First-principles data

[r2SCAN meta-GGA] RhPt2Au in P4mm: net magnetic moment = 0.46 μB/atom
[r2SCAN meta-GGA] Ba2PdZnAl6 in R-3m: wavelength (dip in reflectance) = 700 nm, reflectance (dip in reflectance) = 52 %
[r2SCAN meta-GGA] BaAu6Zn12 in R-3m: permittivity at 633 nm (ε1) = -13, permittivity at 633 nm (ε2) = 24
[r2SCAN meta-GGA] LiEuCu2F8 in I422: effective density of valence states at 300 K = 6.4e+20 per cm³, distance to the next valence band of its spin = 0.01 eV, distance to the valence top of the other spin = 0.17 eV
[r2SCAN meta-GGA] Y2CoPdGe4 in Amm2: quadrupole coupling size (Pd) = 45.9 MHz, highest NQR line (Pd) = 13.8 MHz
[r2SCAN meta-GGA] Ti6IrAu in Pm-3: unscreened plasma energy of free electrons = 3.06 eV, lowest plasmon = 14.09 eV, plasmonic quality −ε1/ε2 at 633 nm = 0.41, sunlight absorbed by an opaque piece = 38 %, daylight through a 10 nm film = 23 %, mean interband ε2 from 800 to 2500 nm = 53
[r2SCAN meta-GGA] ScPdAg in Cmcm: colour CIELAB (L*) = 74, colour CIELAB (a*) = 7, colour CIELAB (b*) = 6, colour CIELAB (C*) = 9
[r2SCAN meta-GGA] Sr8Pd2In in C2/m: calculated band gap = 0.00 eV
[r2SCAN+U] Cu3TiO4 in P2/m: distance to the next valence band of its spin = 0.00 eV
[r2SCAN+U] Sr3CoNbO7 in P1: electron mass (across that direction) = 0.31 m_e
[r2SCAN+U+rVV10] RbTl2TiCl6 in P-1: nearest neighbours (Ti–Cl) = 2.41 Å, nearest neighbours (Tl–Cl) = 3.12 Å, nearest neighbours (Rb–Cl) = 3.15 Å
[r2SCAN+rVV10] La8PtP3Te4 in R-3m: states at Fermi level with spin-orbit coupling = 0.45 per eV per atom
[r2SCAN meta-GGA] half-Heusler HfNiPb: volume = 19.5 Å³/atom
[r2SCAN meta-GGA] AuSb in Cm: permittivity at 633 nm (ε1) = -34, permittivity at 633 nm (ε2) = 27
[r2SCAN meta-GGA] Na2Sc(CO3)(PO4) in P2_1/m: electrons per atom (filled shells, O 2p) = 4.9, band centre from the valence band top (filled shells, O 2p) = -2.81 eV
[HSE06 hybrid DFT] LiEuErS3 in C2/m (remark: 4f levels left out): calculated band gap = 0.88 eV